Calculations on a freestanding sheet of ordered GaTe0.5Se0.5 (+3% biaxial strain in its plane) with HSE06 hybrid DFT yield a calculated smallest direct gap of 2.031 eV.
Calculations on wurtzite CdS (space group P63mc) with WC yield a calculated smallest direct gap of 1.006 eV. In the lab, CdS (P63mc) shows a band gap of 2.42 eV (hexagonal).
With PBE0@PBE, we obtain for SnSi5 (space group I-4m2, #119) a calculated smallest direct gap of 1.463 eV.
Calculations on ScPb2SbO6 (space group P4/mmm, #123) (at 4 GPa) with r2SCAN meta-GGA yield a calculated smallest direct gap of 2.796 eV.